First-principles data

With PBEsol, we obtain for polar Pca2₁ orthorhombic ZrO2 ((011)-oriented film under -2% epitaxial (biaxial) strain, coherent switching in which polar and spacer layers interchange) (remark: the same calculation in r2SCAN+rVV10 missed its lab check; real films switch at far lower fields) an intrinsic coercive field from the path's steepest slope (forward) of 9.3 MV/cm and an intrinsic coercive field from the path's steepest slope (backward) of 9.3 MV/cm.

Calculations on an ordered monolayer of the carboxylic acid C5H10O2 (R-COOH → RCOO* + ½ H2, R = butyl) on bare Rh(111) (4.6 molecules per nm², 2 per cell) with rev-vdW-DF2 yield a number of gauche bonds in the tails of 0 per cell, a mean number of bonds to the surface of 2 per molecule and a mean bond length from the molecule's O to the surface's Rh of 2.08 Å.

Calculations on Al on Si's site next to Hf on Si's site in alpha-quartz SiO2 (P3221) (charge 0, spin 1/2, about C1 symmetry, nucleus: Si with 4 O at 1.60 to 1.62 Å, 4.75 Å from the atom with the most spin) with DD-PBE0 on HSE06 geometries (remark: HSE06, which gave the structure, may spread the hole too far; the isotropic part lacks core polarization) yield an isotropic ²⁹Si hyperfine coupling a of 0.50 MHz and an axial ²⁹Si hyperfine coupling b (A∥ = a + 2b) of -0.13 MHz.

With r2SCAN, we obtain for Ge on N's site in MoN (Pnma) (rich limits set by the pure elements or spontaneous vacancies, ignoring other compounds) (remark: not checked against measurements; the perfect host can distort, which makes this less sure) a solution energy (Mo-rich, Ge from bulk Ge) of 4.26 eV and a solution energy (N-rich, Ge from bulk Ge) of 5.29 eV.

With collision-limit rate theory on PW6B95-D3(BJ)//ωB97X-D3(BJ), we obtain for the gas-phase ligand-exchange reaction TaH(CH3)3Cl + AlH3 → TaH2(CH3)3 + AlH2Cl (remark: not checked against measurements; no saddle was found, and the real rate may be far lower; the pair may be trapped as a complex) a log10 of an upper bound on the rate constant in cm³ molecule⁻¹ s⁻¹ (100 °C, high-pressure limit) of -10.4, a log10 of an upper bound on the rate constant in cm³ molecule⁻¹ s⁻¹ (200 °C, high-pressure limit) of -9.9, a log10 of an upper bound on the rate constant in cm³ molecule⁻¹ s⁻¹ (300 °C, high-pressure limit) of -9.7 and a log10 of an upper bound on the rate constant in cm³ molecule⁻¹ s⁻¹ (400 °C, high-pressure limit) of -9.5.

Calculations on O_i near the a-ZrO2/a-SiO2 interface (distance to interface 1 = 0.8 Å, in a-ZrO2, CN(O) = 2 at q = +2, CN(Zr) = 3 at q = -2) with HSE06 (remark: one site in one model; its depth differs with its charge) yield a net spin moment (charge state -1) of 1 μB, a length of the O atom's shortest bond, to Zr (charge state -1) of 2.101 Å, an intrinsic atomic orbital (IAO) charge of the O atom (charge state -1) of -0.62 e and a largest Hirshfeld spin of one atom, on O (charge state -1) of 0.51 μB.

With r2SCAN+rVV10, we obtain for RuCp2 adsorbed on GaN(10-10), with one F on each top Ga and one H on each top N (adsorbed without dissociation, 1.01/nm²) (remark: the gap nearly closes, so it's sensitive to the cell and method) a shortest nonbonded distance from adsorbate H to surface Ga of 2.99 Å and a largest change in Ru-C bond length on adsorption of -0.014 Å.

With r2SCAN, we obtain for an O atom (bonded to 1 In and 3 Zn; 3.03 Å from the defect) at an O vacancy (charge +2; the missing O was bonded to 2 In and 2 Zn; nearest metals In at 2.2 Å, Zn at 2.2 Å, In at 2.4 Å, Zn at 2.5 Å and Zn at 3.2 Å) in In-Zn-O in the amorphous phase (In:Zn at. ratio 1:5) (remark: not checked against measurements; a learned potential made the glass; the structure isn't a minimum in HSE06; without the cell's charged background, about 0.2 eV higher per unit of positive charge; with the core hole its sign may differ) an initial-state O 1s binding-energy shift (relative to its element's mean in the defect-free film) of -0.09 eV and an initial-state O 1s binding-energy shift (relative to the same atom without the defect) of 0.34 eV.

With r2SCAN-D4//ωB97X-D3(BJ), we obtain for the gas-phase ligand exchange MoOCl3 + SiH2Cl2 → MoH(O)Cl2 + SiHCl3 (remark: not checked against measurements) an activation enthalpy at 298 K (from separated reactants, doublet path) of 42.7 kJ/mol.

Calculations on randomly placed W atoms on Mo sites in Mo (Im-3m) (12.0 per 100 lattice sites) with PBEsol yield a typical distance from W to the nearest W of 2.92 Å, a typical distance from W to the nearest Mo of 2.70 Å and a typical distance from Mo to the nearest Mo of 2.70 Å.

Calculations on one adsorbed rhodium atom at a step with a triangular microfacet (B type) on the (111) surface of gold with PBEsol (remark: the same calculation in r2SCAN+rVV10 missed its lab check on metal adatoms; the adatom is metastable, as it's lower once it enters or rearranges the surface; functionals disagree on its spin) yield an adsorption energy at the step's foot, from the free atom (negative if bound) of -4.804 eV.

Calculations on the band of the O-H stretch of weakly hydrogen-bonded OH bonded to two Al (the 2nd highest in wavenumber of 3 such; 2 modes per cell) at the reacting site after the step Ru(dmbd)(CO)3 → Ru(dmbd)(CO)2* + CO (dmbd = 2,3-dimethylbutadiene) on hydroxylated (0001) surface of α-Al2O3 at a bridging OH coverage of 15.3 nm⁻² (simulation cell of 1.4 nm²) with r2SCAN+rVV10 (remark: not checked against measurements; the product may have lower forms) yield an infrared intensity (per cell, field normal to the surface) of 38 km/mol.

With PBEsol, we obtain for the band of the Ir-O stretch of O bonded to C and Ir (one mode per cell) at the reacting site before the step OMe* + H* → MeOH (earlier: MeOH dissociates at a bond to H) on Ir(111) (clean) (simulation cell of 1.0 nm²) (remark: not checked against measurements) an infrared intensity (per cell, field normal to the surface) of 8.4 km/mol.

Calculations on a single Al adatom on TiN(111), with a full layer of F in the places of the next N with r2SCAN+rVV10 (remark: this method missed its lab check on metal adatoms; an idealized termination; one such structure, met by chance) yield an adsorption energy from the free atom, once it has entered or rearranged the surface of -1.429 eV.

Calculations on the formation of [Hg(C6H5N3)(H2O)5]²⁺ from [Hg(H2O)6]²⁺ and C6H5N3 in aqueous solution with release of H2O (ligand, in any protonation state: benzotriazole) with PBE0-D3(BJ)/SMD//B3LYP-D4 with 12 explicit outer waters (remark: the same calculation in ωB97M-V/SMD missed its lab check; the method's mean absolute error on like measurements is 3.3 log units) yield a log10 of the binding constant at 25 °C of 4.8.

With r2SCAN, we obtain for Mn substituting for Co at the coincidence interface of Si-terminated CoSi2(111) with Ta-terminated WC-type TaN(0001) (most stable site, one solute atom per 0.86 nm², matched at 7:12 surface cells, rotated by 10.9°, TaN strained by -2.2% and -2.2%) (remark: an idealized interface, with no sites tried inside the TaN) a shortest Mn-Si distance from the solute of 2.32 Å, a shortest Mn-Ta distance from the solute of 2.77 Å, a Bader charge of the Mn solute of 0.09 e, a Hirshfeld magnetic moment of the Mn solute of 2.18 μB and a Voronoi volume of the Mn solute of 13.5 Å³.

Calculations on the reaction O-H* + Ga(acac)3 → O-Ga(acac)2* + Hacac (first ligand exchange) on hydroxylated β-Ga2O3(010) with a terminal-OH coverage of 5.8 per nm² and a bridging-OH coverage of 5.8 per nm² (surface supercell of 1.37 nm²) with RPBE//r2SCAN+rVV10 (remark: not checked against measurements) yield a reaction energy (from the separated reactants to the separated products) of 1.09 eV, a reaction energy (from the separated reactants to the separated products, at the best site found) of 0.70 eV, a reaction energy (from the separated reactants to the adsorbed products, before desorption) of 1.71 eV and a desorption energy of the gaseous product of -0.62 eV.

Calculations on AlH2Cp adsorbed on Al/Ru-terminated RuAl(110) with r2SCAN+rVV10//rev-vdW-DF2 (remark: the same calculation in rev-vdW-DF2 missed its lab check on binding energies; an adsorbate's ring lies on the surface, and has nearly left its metal; the slab's lower magnetic state isn't used) yield a harmonic free energy of adsorption at 10 Pa (200 °C) of -3.36 eV, a harmonic free energy of adsorption at 10 Pa (300 °C) of -3.06 eV and a harmonic free energy of adsorption at 10 Pa (400 °C) of -2.77 eV.

With HISS, we obtain for an O vacancy near the interface of Al-doped HfO2/SiO2 on Si(001) (0.8 Å into the amorphous SiO2 from interface 2, the first interface of SiO2 with HfO2, total charge 0, reaction: Si-Si + H2O → Si-OH + H-Si) (remark: one path at one site in one model; an end point may not be fully relaxed; may include a change elsewhere in the stack; not checked against measurements) an energy of the initial state relative to the neutral site alone and H2O in the gas of 0.20 eV, an energy of the transition state relative to the neutral site alone and H2O in the gas of 1.99 eV and an energy of the final state relative to the neutral site alone and H2O in the gas of -1.19 eV.

With RPBE + harmonic transition-state theory on rescaled r2SCAN geometries and vibrations, we obtain for Br migration by the interstitial mechanism in Ti5Si3 (P63/mcm) (in the fastest direction, along [001], under 1 bar each of HBr and H2, as if the solution stayed dilute and no compound formed) (remark: not checked against measurements; one saddle of the network is mostly a move of host atoms, with an assumed prefactor) a log10 of the permeability in atoms/(m s) (100 °C) of -29.3, a log10 of the permeability in atoms/(m s) (400 °C) of -9.2 and a log10 of the permeability in atoms/(m s) (800 °C) of 0.3.

Calculations on SiHCl2 adsorbed on Ru/Si-terminated CsCl-type RuSi(110) precovered with 16.5 Ru per nm² (A = 0.97 nm²) with r2SCAN+rVV10//rev-vdW-DF2 (remark: the same calculation in rev-vdW-DF2 missed its lab check on clean surfaces; the surface itself rearranges; the program warned about an electronic state; an adsorbed state may be short-lived) yield a formation energy (against HCl(g), SiH4(g) and H2(g)) of -4.29 eV and a change in adsorption energy from the clean surface (positive if weaker) of -1.01 eV.

Calculations on F on O's site in amorphous InGaZnO4 (at an O site originally bonded to Ga at 1.91 Å, In at 2.14 Å, In at 2.26 Å, In at 2.33 Å) with HISS (remark: a learned potential made the glass; not checked against measurements; one site in one model) yield a Fermi level, counted upwards from the conduction band minimum, at which the ion takes two electrons and parts into a neutral O vacancy and a distant ion (charge +1) of 0.80 eV.

Calculations on an ordered monolayer of the phosphonic acid C6H2F5O3P (R-PO(OH)2 → RPO3H* + ½ H2, R = pentafluorophenyl) on unmodified tungsten (110) with BEEF-vdW on rev-vdW-DF2 geometries (remark: not checked against measurements; a small difference, which magnifies errors) yield a reaction energy per added molecule (on going from 2.83 to 3.54 per nm², negative if favourable) of -3.6 eV and a reaction energy per added molecule (on going from 3.54 to 4.04 per nm², negative if favourable) of -2.2 eV.

Calculations on a 6-atom Nb nanocluster on a bare rutile TiO2(110) support (most stable configuration found, no reaction with the surface) with PBEsol (remark: the same calculation in r2SCAN+rVV10 missed its lab check; rests on an intact structure that is metastable against reacting with the surface; the program warned about an electronic state; a cluster reacted with the surface in this method; depends on the slab's thickness) yield an energy per atom relative to the bulk metal of 1.29 eV, a binding energy per atom against free atoms (positive if bound) of 6.41 eV, an energy to split into adsorbed clusters of 4 and 2 atoms of 0.72 eV and an energy to split into adsorbed clusters of 3 and 3 atoms of 2.55 eV.